Compound & Theory & Remark & Thermodynamic threshold (T = 0 K) [eV] \\
\hline
the gas-phase dissociative electron attachment e⁻ + AlH(NH3) → AlH⁻ + NH3 & PBE0-D3(BJ)//ωB97X-D3(BJ) & not checked against measurements & 0.26 \\
gas-phase dissociative electron attachment e⁻ + GaMe(NH2)2 → GaMe(NH2) + NH2⁻ & ωB97M-V//ωB97X-D3(BJ) & not checked against measurements & 3.21 \\